Computed values

InGa3Se2S2 (P3m1), +1.5% uniaxial strain along [1-100]; PBE+D3(BJ); average strain perpendicular to the loading direction -0.340 %
Li2F (P-3m1), -1.6% uniaxial strain along [11-20]; DFT (PBEsol); average strain perpendicular to the loading direction 0.254 %
Li2TaNbO6 (R-3), +1.5% uniaxial strain along [11-20]; DFT (PBEsol); average strain perpendicular to the loading direction -0.319 %
YBi2O4Cl (P4/mmm), +0.75% uniaxial strain along [001]; DFT (PBE); average strain perpendicular to the loading direction -0.073 %
Sn2SSe3 (P-3m1), +2% uniaxial strain along [1-100]; PBE+D3(BJ); average strain perpendicular to the loading direction -0.651 %
YMoSe3 (P3m1), +0.75% uniaxial strain along [11-20]; PBE+D3(BJ); average strain perpendicular to the loading direction -0.241 %
stannite Cu2CdSiTe4 (I-42m), +1.6% uniaxial strain along [110]; DFT (PBEsol) (remark: doubtful); average strain perpendicular to the loading direction -0.471 %
anatase-type ZrO2, +3% uniaxial strain along [001]; DFT (PBEsol); average strain perpendicular to the loading direction -0.978 %
Ca3Zn6As3BiP2 (P31m), -1.6% uniaxial strain along [11-20]; DFT (PBE); average strain perpendicular to the loading direction 0.388 %
InScN2 (P3m1), -2% uniaxial strain along [1-100]; DFT (PBEsol); average strain perpendicular to the loading direction 0.775 %
LiSbTi2S6 (R3), +0.75% uniaxial strain along [0001]; DFT (PBE); average strain perpendicular to the loading direction -0.231 %
Sr2HfTiO6 (P4/m), -0.5% uniaxial strain along [001]; DFT (PBEsol); average strain perpendicular to the loading direction 0.145 %
Li2SrTaNbO7 (I4mm), -3% uniaxial strain along [001]; DFT (PBEsol); average strain perpendicular to the loading direction 0.440 %
TiMoS2Se2 (P3m1), -1% uniaxial strain along [1-100]; PBE+D3(BJ); average strain perpendicular to the loading direction 0.235 %
InGaNAs (P3m1), +1.2% uniaxial strain along [0001]; DFT (PBEsol); average strain perpendicular to the loading direction -0.266 %
Ta2WMoSe8 (P3m1), +0.75% uniaxial strain along [11-20]; PBE+D3(BJ); average strain perpendicular to the loading direction -0.145 %
L10 NiFe, +0.75% uniaxial strain along [001]; DFT (PBE); average strain perpendicular to the loading direction -0.230 %
Cs4GaNbBr12 (R-3m), +0.5% uniaxial strain along [1-100]; DFT (PBE); average strain perpendicular to the loading direction -0.141 %
Fe2Co2PtNi3 (P4mm), -1% uniaxial strain along [001]; DFT (PBE); average strain perpendicular to the loading direction 0.374 %
Ge2Y2Te5 (P-3m1), -1.5% uniaxial strain along [1-100]; rev-vdW-DF2; average strain perpendicular to the loading direction 0.366 %
BaSnF4 (P4/nmm), +3% uniaxial strain along [110]; PBE+D3(BJ); average strain perpendicular to the loading direction -1.224 %
SnGeSeTe (R3m), +3% uniaxial strain along [0001]; DFT (PBE); average strain perpendicular to the loading direction -0.589 %
defect chalcopyrite CdIn2Te4 (I-4), +0.8% uniaxial strain along [001]; DFT (PBEsol); average strain perpendicular to the loading direction -0.290 %
TaSiC2 (P3m1), -3.6% uniaxial strain along [0001]; DFT (PBEsol); average strain perpendicular to the loading direction 1.088 %